Calculated properties

A surface Si atom (bonded to 3 Si, and to Si of the adsorbate; 0.2 Å above the adsorbate-free surface's top heavy atom) beside the adsorbed product of the step Si-H* + SiMe3(NMe2) → Si-SiMe3* + HNMe2 on H-terminated Si(110) (one H per top-layer Si atom) (coverage 0.80 per nm²) was studied in r²SCAN+rVV10 (remark: the product may have lower forms), where its shortest Si-Si bond distance equals 2.35 Å, its Si-Si bond length (max) equals 2.39 Å and its surface–adsorbate Si–Si bond distance equals 2.40 Å.